A C atom (bonded to H, 2 C and Hf, and to Rh of the surface) of intact adsorbed HfCp(NMe2)3 on bare Rh(111) (coverage 1.01 per nm²) was studied in r2SCAN+rVV10 (remark: partly dissociated, with a bond stretched by over 18%), where its r(C-H) equals 1.12 Å, its lower end of the C–C bond-length range equals 1.49 Å, its max. C-C bond distance equals 1.52 Å, its r(C-Hf) equals 2.54 Å, its adsorbate–substrate bond distance d(C–Rh) equals 2.18 Å and its perpendicular height above the outermost heavy atom of the adsorbate-free substrate equals 2.1 Å.
Within binary-encounter-Bethe (BEB) theory on G0W0 levels//ωB97X-D3(BJ), gaseous AsO2F (name: fluorodioxoarsenic) (remark: not checked against measurements) is found to have a total cross section for ionization by electron impact at 200 eV of 6.06 Å², a total cross section for ionization by electron impact at 500 eV of 3.84 Å² and a total cross section for ionization by electron impact at 1000 eV of 2.40 Å².
A Zn atom (bonded to 4 O; 3.64 Å from the defect) at an O vacancy (charge 0; the missing O was bonded to 1 Ga and 3 Zn; nearest metals Ga at 1.6 Å, Zn at 1.7 Å, Zn at 1.9 Å, Zn at 2.4 Å and Zn at 3.4 Å) in amorphous In-Ga-Zn oxide (In:Ga:Zn = 2:1:3) was studied in HSE06 on r2SCAN geometries (remark: such values missed their lab check; a learned potential made the glass), where its zinc-67 quadrupolar coupling C_Q equals 19.2 MHz.
Within HSE06, Al replacing Si neighboring Sn replacing Si in quartz (silica) (P3<sub>2</sub>21) (net spin moment: 0 μB for charge -1, 1 μB for charge -2) (remark: the same atoms are lower as another defect; the pair isn't bound at some charges; such values missed their lab check) is found to have a relaxation energy in charge state -1, from the equilibrium geometry of charge state -2 of 1.99 eV, a Huang-Rhys parameter for charge state -1, from the relaxed geometry of charge state -2 of 85, an effective mode energy in charge state -1, one-dimensional -1/-2 configuration coordinate of 20 meV, an effective mode energy in charge state -2, one-dimensional -1/-2 configuration coordinate of 26 meV and a luminescence band width at 0 K for capture of a hole by the defect with charge -2 of 0.64 eV.
Within r2SCAN on HSE06 geometries, Al on Zn's site next to Li on Zn's site in InGaZnO4 (P2/m) (Ga and Zn ordered in rows, charge +1, spin 1/2, about C1 symmetry, nucleus: O with 1 Ga at 1.92 Å, 1 Li at 2.01 Å and 1 Zn at 2.04 Å, with the most spin) is found to have a ¹⁷O nuclear quadrupole coupling e²Qq/h of -11.3 MHz and a Voronoi atomic spin population ρ of 0.721 electrons.
Within transition-state theory with Eckart tunneling on r2SCAN-D4//ωB97X-D3(BJ), the gas-phase proton-transfer reaction Pt(CH<sub>2</sub>CHCH<sub>2</sub>)<sub>2</sub> + HBr → Pt(CH<sub>2</sub>CHCH<sub>2</sub>)Br + CH<sub>3</sub>CHCH<sub>2</sub> (remark: the same calculation in ωB97M-V missed its lab check on rates) is found to have a log₁₀[k<sub>∞</sub>(100 °C)/(cm³ molec⁻¹ s⁻¹)] of -18.5, a log₁₀[k<sub>∞</sub>(200 °C)/(cm³ molec⁻¹ s⁻¹)] of -17.3, a log₁₀[k<sub>∞</sub>(300 °C)/(cm³ molec⁻¹ s⁻¹)] of -16.6 and a log₁₀[k<sub>∞</sub>(400 °C)/(cm³ molec⁻¹ s⁻¹)] of -16.0.
Cd on Y's site in YAl3N4 (Cm) (an ordered alloy) was studied in DD-RSH-CAM (remark: this method missed its lab check on levels), where its emission bandwidth at 300 K for electron capture by a center of charge 0 equals 0.53 eV.
Within PW6B95-D3(BJ)//ωB97X-D3(BJ), the precursor complex in the gas-phase ligand metathesis of GaH<sub>2</sub>(C<sub>2</sub>H<sub>5</sub>) with BH<sub>3</sub> giving GaH<sub>3</sub> and BH<sub>2</sub>CH<sub>2</sub>CH<sub>3</sub> (in the singlet electronic state) (remark: not checked against measurements) is found to have an enthalpy at 298 K with respect to the infinitely separated reactants of -154.3 kJ/mol.
The reaction Y-O + NH3 → Y-NH2 + H-O of one molecule with one Y-O bond in Y<sub>2</sub>O<sub>3</sub> in the amorphous state (at one 2.33 Å bond picked for a low product, with the attacked Y bonded to 7 O, and the leaving O to 4 Y at angles of 103°, 132° and 139° to the bond, before the molecule comes) was studied in r2SCAN+rVV10 (remark: a learned potential made the glass), where its attacked-Y Bader charge equals 2.25 e and its atoms-in-molecules (AIM) net charge of the leaving oxygen equals -1.43 e.
Within r2SCAN, an O atom (neighbours Zn at 1.93 Å (which has 4 O), Zn at 2.03 Å (3 O), Zn at 2.03 Å (4 O), Zn at 2.08 Å (5 O); 3.26 Å from the defect) at an O vacancy holding one H (charge -1; as H on metal; the missing O was bonded to 1 In, 1 Ga and 2 Zn; nearest metals Zn at 1.6 Å, Zn at 1.8 Å, Ga at 2.2 Å, In at 2.3 Å and Zn at 2.6 Å) in amorphous mixed oxide of indium, gallium and zinc in the atomic proportions 1:3:6 (remark: not checked against measurements; a learned potential made the glass; it may ionize in a larger cell; metals trap two of the electrons, and in HSE06 such forms are almost never as stable as charge +1; without the cell's charged background, about 0.2 eV higher per unit of positive charge; with the core hole its sign may differ) is found to have an initial-state contribution to the O 1s binding energy shift from the average over O atoms in the defect-free film of -0.43 eV and a change in the atom's initial-state O 1s binding energy on introducing the defect of -0.69 eV.
Within r2SCAN on HSE06 geometries, Ti replacing La in A-lanthanum oxide (charge +2, spin 1/2, about Cs symmetry, nucleus: La with 7 O at 2.31 to 2.69 Å, 2.67 Å from the atom with the most spin) is found to have a Voronoi atomic spin population ρ of 0.011 electrons.
Within r2SCAN + T-matrix and Boltzmann transport, W on In's site in zinc-blende InP (F-43m) (neutral, 1 unpaired electron) (remark: this method missed its lab check; leaves out scattering by the defect's spin or reorientation; sensitive to a small gap between the defect's levels) is found to have a defect concentration n<sub>d</sub> that lowers κ<sub>L</sub> by 10% at 300 K of 6e+18 per cm³ and a defect concentration n<sub>d</sub> that lowers κ<sub>L</sub> by 50% at 300 K of 9.3e+19 per cm³.
the gas-phase proton-transfer reaction Ta(CH<sub>3</sub>)<sub>2</sub>(NH<sub>2</sub>)Cl<sub>2</sub> + NH<sub>3</sub> → Ta(CH<sub>3</sub>)(NH<sub>2</sub>)<sub>2</sub>Cl<sub>2</sub> + CH<sub>4</sub> was studied in PBE0-D3(BJ)//ωB97X-D3(BJ) (remark: the same calculation in ωB97M-V missed its lab check on activation energies), where its enthalpy barrier at 298 K with respect to the free reactants on the singlet potential energy surface equals 44.3 kJ/mol.
Sr-Si co-doped wurtzite GaN with 8.33% Sr and 8.33% Si on the cation sites (zero stress, single Ga<sub>40</sub>Sr<sub>4</sub>Si<sub>4</sub>N<sub>48</sub> SQS, homogeneous polarization switching via the nonpolar h-BN-like phase) was studied in LDA (remark: not checked against measurements), where its polarization reversal barrier equals 437.9 meV per formula unit, its ΔE(reversed − initial), same dopant site occupancy equals -0.5 meV per formula unit and its half of the polarisation reversal 2P_s along the c-axis equals 133.3 μC cm⁻².
the reactant complex of the gas-phase protolysis TaI5 + (CH3)3CNH2 → Ta((CH3)3CNH)I4 + HI (singlet) was studied in ωB97X-D3(BJ), where its entropy with respect to the infinitely separated reactants (298 K, 1 bar) equals -187.9 J/(mol K) and its net Hirshfeld charge on the first reactant moiety equals -0.18 e.
A Ga atom (bonded to 5 O; 3.57 Å from the defect) at interstitial H (charge -1; as H on metal; nearest metals In at 1.8 Å, Ga at 2.3 Å, Ga at 2.5 Å, In at 3.0 Å and In at 3.1 Å) in a-In-Ga-O (cation ratio In:Ga = 1:2) was studied in r2SCAN (remark: such values missed their lab check; a learned potential made the glass; usually not the lowest form at this charge), where its C_Q (e²qQ/h) of ⁷¹Ga equals -14.0 MHz and its electric-field-gradient (EFG) asymmetry η equals 0.86.
Within ωB97M-V//ωB97X-D3(BJ), gaseous InCl3(CO) (name: carbonyltrichloroindium) is found to have an energy change of the anion on relaxation from the neutral geometry (anion consists of weakly bound fragments) of -1.59 eV.
Within r2SCAN ΔSCF on r2SCAN+rVV10 geometries, a C atom (bonded to 3 H and N; C-N 1.45 Å; one of 2 alike) of intact adsorbed Ti(NMe2)4 on bare NiAl(110) (coverage 1.08 per nm²) (remark: not checked against measurements; the hole is probably overscreened in this small cell; a charge-transfer final state, so the main line may lie higher) is found to have a core-level C 1s binding-energy shift (relative to C bonded to 3 H and N in gaseous Ti(NMe2)4, a mean over 8 such atoms, after adding the adsorbate-free surface's work function) of 0.44 eV and a final-state (screening) part of the C 1s shift (relative to C bonded to 3 H and N in gaseous Ti(NMe2)4, a mean over 8 such atoms, after adding the adsorbate-free surface's work function) of -1.44 eV.
Within rev-vdW-DF2 on r2SCAN+rVV10 geometries, one H2O molecule in ZrSiO<sub>4</sub> in the amorphous state (at one cell's bottleneck, in a ring of 4 Zr, 3 Si and 7 O atoms, centred 1.6 Å from the nearest atom of the undisturbed glass, closest contact H to O 1.71 Å) (remark: not checked against measurements; a learned potential made the glass; for the intact gas, which may also react with the glass) is found to have a gas permeation barrier, taken as the maximum insertion energy along the easiest path through the glass with respect to the free gas of 0.63 eV and an activation energy for diffusion, from the most stable site to the top of the easiest path through the glass of 1.76 eV.
outward diffusion of F at the Mo(111) surface (the most weakly bound atom of an adsorbed layer of 9.7 F atoms/nm² (5 per cell), with the others left on the surface, from its most stable site 2.15 to 4.3 Å deep to that up to 2.15 Å deep) was studied in RPBE + harmonic transition-state theory on rescaled rev-vdW-DF2 geometries and vibrations (remark: not checked against measurements; metastable, as a structure with another adatom moved lies lower), where its base-10 logarithm of the rate constant in s⁻¹ at 200 °C equals 10.8, its base-10 logarithm of the rate constant in s⁻¹ at 300 °C equals 11.2 and its base-10 logarithm of the rate constant in s⁻¹ at 400 °C equals 11.5.
Zr replacing Al neighboring Zr replacing Al in α-alumina (R-3c) (charge -2, atom: O with 2 Al at 1.72 to 1.81 Å and 2 Zr at 2.11 to 2.13 Å, 2.1 Å from the defect) was studied in HSE06 ΔSCF on r2SCAN geometries (remark: such values missed their lab check), where its O 1s core-level binding energy shift from the defect-free crystal equals -2.03 eV.
the elementary step SiH<sub>3</sub>Cl* → SiH<sub>3</sub>* + Cl* on the Co/Si-terminated CoSi(100) surface precovered by 1.3 iPr-amd nm⁻² (1.56 nm² cell, iPr-amd: N,N'-diisopropylacetamidinate) was studied in r2SCAN+rVV10//rev-vdW-DF2 (remark: not checked against measurements; it may split as it lands; the slab's lower magnetic state isn't used), where its reaction energy for separately adsorbed reactants and products equals -0.27 eV.
Within PBEsol, the band of the bend of CH bonded to two C (the 3rd highest in wavenumber of 9 such; 2 modes per cell) at the reacting site after the step N-H* + SiPh(OMe)3 → N-SiPh(OMe)2* + MeOH on β-Si<sub>3</sub>N<sub>4</sub>(0001) (NH<sub>2</sub>: 6.0 nm⁻², NH: 6.0 nm⁻²) (A<sub>cell</sub> = 1.5 nm²) (remark: not checked against measurements; the product may have lower forms) is found to have an IR intensity per cell with the field normal to the surface of 1.9 km/mol.
Within r2SCAN, the 17 O atoms (those within 4 Å of the defect) at an O vacancy with one H 2.6 Å away (charge -1; as H on metal; the missing O was bonded to 3 In; the metals nearest to the vacant site are In at 1.7 Å, In at 1.8 Å, In at 2.3 Å, In at 3.1 Å and Ga at 3.4 Å) in amorphous In-Ga-Zn oxide (In:Ga:Zn = 2:1:1) (remark: not checked against measurements; a learned potential made the glass; it may ionize in a larger cell; metals trap two of the electrons, and in HSE06 such forms are almost never as stable as charge +1; without the cell's charged background, about 0.2 eV higher per unit of positive charge) is found to have a mean initial-state O 1s core-level shift (CLS) in binding energy vs. the same atoms without the defect of -0.11 eV.
an N dangling bond backed by two Si in which S replaces the N, close to the interface of Si<sub>3</sub>N<sub>4</sub> and the polar faces of GaN (2.5 Å into amorphous Si<sub>3</sub>N<sub>4</sub> from interface 2 (N face, (000-1), of GaN)) was studied in r2SCAN (remark: one site in one model; not checked against measurements), where its passivation reaction energy (negative if exothermic) exchanging atoms with orthorhombic S8 and N2 molecules (Fermi level at mid-gap of GaN) equals -1.43 eV.
Lu replacing Hf neighboring Sc replacing Hf in monoclinic hafnium oxide (charge -1, spin 1/2, about C1 symmetry, nucleus: Lu with 7 O at 2.14 to 2.33 Å, part of the defect, 2.24 Å from the atom with the most spin) was studied in HSE06 (remark: this charge is never the stable one; the isotropic part lacks core polarization), where its Fermi contact hyperfine coupling of ¹⁷⁵Lu equals -34.7 MHz and its anisotropic ¹⁷⁵Lu hyperfine constant b (A∥ = a + 2b) equals 1.39 MHz.
the surface reaction SiF<sub>3</sub>N(CH<sub>3</sub>)<sub>2</sub>_ads → SiF<sub>2</sub>N(CH<sub>3</sub>)<sub>2</sub>_ads + F_ads on CoSi<sub>2</sub>(110), Co/Si termination was studied in rev-vdW-DF2 (remark: not checked against measurements), where its reaction energy for separately adsorbed reactants and products equals -0.56 eV.
a short-circuited Pt(111)/Hf<sub>0.5</sub>Zr<sub>0.5</sub>O<sub>2</sub>(111)/Pt(111) capacitor with the film in the ferroelectric Pca2_1 phase (6 cation planes thick, ordered alloy, fcc Pt strained to fit the film, abrupt single-domain model, polarization counted from cubic fluorite, with 1/2 O removed and 1/2 N added for each outermost cation at its top interface, at the top electrode) was studied in PBEsol with a finer k-mesh on r2SCAN+rVV10 geometries (remark: the same calculation in r2SCAN+rVV10 missed its lab check; an electrode reconstructed; includes any change in the interface's bonding), where its Δφ<sub>Bn</sub> on switching P from pointing toward the electrode to pointing away from it equals -0.08 eV.
Within PBEsol ΔSCF on r2SCAN+rVV10 geometries, an N atom (bonded to 2 C and Hf) of intact adsorbed Hf(NEtMe)4 on clean TiN(100) (surface coverage 0.56 nm⁻²) (remark: not checked against measurements; the hole is probably overscreened in this small cell; a charge-transfer final state, so the main line may lie higher) is found to have a core-level N 1s binding-energy shift (relative to N bonded to 2 C and Hf in gaseous Hf(NEtMe)4, after adding the adsorbate-free surface's work function) of -1.30 eV.
wurtzite Zn0.67Mg0.33O with Ce on 2.08% of the cation sites and compensating vacancies on 2.08% of the cation sites (stress-free, one quasi-random Zn30Mg16CeO48 cell) was studied in r2SCAN+rVV10, where its mean net Bader charge of Ce equals 2.33 e.
Within PBEsol ΔSCF on r2SCAN+rVV10 geometries, a Br atom (in Br3Ti; bonded to Ti; accepting an H bond from O) of the adsorbed product of the step O-H* + TiBr4 → O-TiBr3* + HBr on (001)-oriented anatase TiO<sub>2</sub> after surface hydroxylation (4.7 × 10¹⁴ terminal OH groups/cm²) (surface coverage 0.78 nm⁻²) (remark: not checked against measurements; the real surface's full reconstruction is left out; the product may have lower forms) is found to have a Br 3d5/2 core-electron binding energy shift (ΔCEBE) relative to Br bound to Ti in an isolated TiBr<sub>4</sub> molecule of -1.45 eV.
The band of the Ge-Si stretch of SiH3 bonded to Ge (one mode per cell) at the reacting site after the step SiH4(g) → SiH3* + H* (at neighbouring atoms of two dimers in one row (bare Si and bare Ge)) on clean Si(001)-2×1 (2.4 nm² cell) was studied in PBEsol (remark: not checked against measurements; the product may have lower forms), where its IR intensity per cell with the field normal to the surface equals 0.0 km/mol.